First-principles data

Task: estimate the RPBE result for Ge substituted for Al at the (211) twin boundary of θ-phase CuAl<sub>2</sub> (one impurity atom per 0.74 nm²) (remark: not checked against measurements).
Answer: impurity segregation energy at the most favourable site with respect to a substitutional lattice site in bulk CuAl<sub>2</sub> (negative = exothermic) 0.01 eV